DFT results

Within DFT-PBEsol, the band of the Si-N stretch of N bonded to two C and Si (mixed with the motion of the slab's own bonds; one mode per cell) at the reacting site after the step Hf(NEtMe)4 → Hf(NEtMe)3* + NEtMe* on Si(100)-p(2×2) (clean, buckled dimers) (cell area 1.2 nm²) (remark: not checked against measurements; the product may have lower forms) is found to have an IIR per cell (E ⊥ surface) of 3.0 km/mol.
Within r2SCAN+rVV10, the band of the torsion of CH3 bonded to C (one mode per cell) at the reacting site after the step O-H* + Mo(NtBu)2(NMe2)2 → O-Mo(NtBu)2(NMe2)* + HNMe2 on α-cristobalite SiO2(101) surface with 4.9 single silanol groups per nm² (cell area 1.6 nm²) (remark: not checked against measurements; the product may have lower forms) is found to have an IIR per cell (E ⊥ surface) of 0.0 km/mol.
The band of the Ge-Cl stretch of Cl bonded to Ge (one mode per cell) at the reacting site after the step Ge-H* + HfCl4 → Ge-Cl* + HfHCl3 on 2×1-reconstructed (100) face of germanium with one hydrogen atom chemisorbed on every dimer atom (cell area 1.3 nm²) was studied in DFT-PBEsol (remark: not checked against measurements; the product may have lower forms; rough, from few k-points), where its in-plane infrared intensity Ix + Iy per cell equals 15 km/mol.
The band of the antisymmetric C-H stretch of CH3 bonded to C (4 modes per cell) at the reacting site after the step O-H* + Hf(MeCp)2Me(OMe) → O-Hf(MeCp)2(OMe)* + CH4 on hydroxylated α-Al2O3(0001) surface with 15.3 bridging OH groups per nm² (cell area 1.4 nm²) was studied in r2SCAN+rVV10 (remark: not checked against measurements; the product may have lower forms), where its IIR per cell (E ⊥ surface) equals 30 km/mol.
Within r2SCAN+rVV10, the band of the N-H stretch of NH bonded to two Si (9 modes per cell) on β-Si3N4(0001) with 6.0 F and 6.0 NH per nm² (1.5 nm² cell) (remark: not checked against measurements) is found to have an IIR per cell (E ⊥ surface) of 150 km/mol.
Within rev-vdW-DF2, the band of the symmetric Si-C stretch of CH3 bonded to Si (one mode per cell) at the reacting site after the step SiMe3(NMe2) → SiMe3* + NMe2* on (-111)-oriented monoclinic HfO2 with a bare surface (cell area 1.3 nm²) (remark: not checked against measurements; the product may have lower forms) is found to have an IIR per cell (E ⊥ surface) of 0.2 km/mol.